Calculated properties

LDA on r2SCAN+rVV10 geometries gives a vacancy of O at the 180° domain wall on (010) in polar orthorhombic (Pca21) ZrO2 (with the tetragonal pattern kept and the polar layers in register, charge 0, defect at (0.25, 0.25, 0.25) of the non-polar parent's cell, 4-fold O site, one defect per 54 Å² of wall, wall moving with oxygen staying in its cation tetrahedron) (remark: not checked against measurements) an overall DW propagation barrier across the defect site (easier direction) of 0.222 eV and a largest overall uphill energy for the domain wall to get past the defect, harder of the two directions of 0.223 eV.